DFT results

## a-In–Ga–Zn–O with cation ratio In:Ga:Zn = 1:2:1, O atom (bonded to 2 In and 1 Zn; 3.02 Å from the defect) at an O vacancy holding one H (charge +1; as H on metal; the missing O was bonded to 1 In and 2 Ga; nearest metals Ga at 1.9 Å, In at 2.1 Å, Ga at 2.4 Å, Zn at 2.8 Å and In at 3.6 Å)
r2SCAN results
remark: such values missed their lab check; a learned potential made the glass
¹⁷O quadrupolar coupling constant C_Q: 6.01 MHz
η_Q: 0.69

## a-In–Ga–Zn–O with cation ratio In:Ga:Zn = 5:1:6, O atom (bonded to 2 In and 1 Zn; 3.96 Å from the defect) at an O vacancy (charge 0; the missing O was bonded to 2 In and 2 Zn; nearest metals In at 1.8 Å, In at 1.9 Å, Zn at 2.0 Å, Zn at 2.6 Å and Ga at 3.7 Å)
HSE06 on r²SCAN geometries results
remark: such values missed their lab check; a learned potential made the glass
¹⁷O quadrupolar coupling constant C_Q: 5.10 MHz

## a-In–Ga–Zn–O with cation ratio In:Ga:Zn = 2:3:1, O atom (bonded to 2 In and 1 Ga at 1.85 to 2.12 Å), defect-free, quenched sample 4
LAK on r²SCAN geometries results
remark: such values missed their lab check; a learned potential made the glass
¹⁷O quadrupolar coupling constant C_Q: 4.20 MHz

## amorphous oxide of In and Ga in the atomic ratio 3:1, O atom (bonded to 3 In and 1 Ga; 2.41 Å from the defect) at an O vacancy (charge +2; the missing O was bonded to 3 In and 1 Ga; nearest metals Ga at 2.0 Å, In at 2.3 Å, In at 2.7 Å, In at 2.8 Å and In at 3.1 Å)
HSE06 on r²SCAN geometries results
remark: such values missed their lab check; a learned potential made the glass
¹⁷O quadrupolar coupling constant C_Q: 3.21 MHz

## amorphous oxide of In and Zn in the atomic ratio 1:1, O atom (bonded to 2 In and 2 Zn; 3.34 Å from the defect) at interstitial H (charge -1; as H on metal; nearest metals In at 1.8 Å, In at 1.9 Å, Zn at 2.9 Å, Zn at 3.0 Å and Zn at 3.2 Å)
LAK on r²SCAN geometries results
remark: such values missed their lab check; a learned potential made the glass; usually not the lowest form at this charge
¹⁷O quadrupolar coupling constant C_Q: 3.19 MHz

## amorphous oxide of In and Ga in the atomic ratio 1:2, O atom (bonded to 3 In; 3.24 Å from the defect) at an O vacancy (charge +2; the missing O was bonded to 1 In and 2 Ga; nearest metals Ga at 2.4 Å, In at 2.5 Å, Ga at 2.5 Å, In at 3.1 Å and Ga at 3.6 Å)
LAK on r²SCAN geometries results
remark: such values missed their lab check; a learned potential made the glass; includes a lasting rearrangement of the glass
¹⁷O quadrupolar coupling constant C_Q: -3.07 MHz

## amorphous oxide of In and Ga in the atomic ratio 2:1, O atom (bonded to 4 In; 3.60 Å from the defect) at an O vacancy (charge 0; the missing O was bonded to 2 In and 1 Ga; nearest metals Ga at 1.5 Å, In at 1.9 Å, In at 2.4 Å, In at 3.2 Å and Ga at 3.3 Å)
HSE06 on r²SCAN geometries results
remark: such values missed their lab check; a learned potential made the glass
¹⁷O quadrupolar coupling constant C_Q: 2.92 MHz

## amorphous oxide of In and Zn in the atomic ratio 1:3, O atom (bonded to 4 Zn at 1.91 to 2.03 Å), defect-free, quenched sample 5
LAK on r²SCAN geometries results
remark: such values missed their lab check; a learned potential made the glass
¹⁷O quadrupolar coupling constant C_Q: 1.00 MHz